Simulation summary

Q: What does HSE06 hybrid DFT give for GaAl4N5 (Imm2) (+1% uniaxial strain along [100])?
A: The calculated band gap is 4.5 eV.

Task: estimate the DFT-LDA result for Ga3AlSb2As2 (Fmm2).
Answer: atomic volume 25 Å3/atom

Q: What does r2SCAN+rVV10+SOC give for Cd3IrAu2 (P4/mmm) (on the lattice of Mg3IrAu2)?
A: The average DOS within approximately ±0.2 eV of the Fermi level is 0.263 states/eV per atom.

Task: estimate the RPA@r2SCAN result for AuCu2Zn (I-4m2).
Answer: formation energy per atom -0.2 eV per atom

Task: estimate the optB88-vdW result for Ti2PtS4Se2 (P3m1) (remark: doubtful: it includes the strain energy of another functional's geometry).
Answer: formation energy per atom -1.1 eV per atom

Q: What does GGA-PBEsol give for gamma′-TaCo3 ((111)-plane biaxial strain: +0.8%) (remark: without LO-TO splitting)?
A: The top zone-centre optical mode is 264 1/cm.

Q: What does PET-MAD-S 1.6 (machine-learned potential) give for TaWMo2N4 (Pmm2)?
A: The lowest ω_opt(Γ) (< 0 if imaginary) is 98.68 1/cm.

Q: What does r2SCAN meta-GGA give for HgY (Pm-3m)?
A: The average DOS within approximately ±0.2 eV of the Fermi level is 0.807 states/eV per atom and the avg. Fermi velocity vF is 4.503 10⁵ m/s.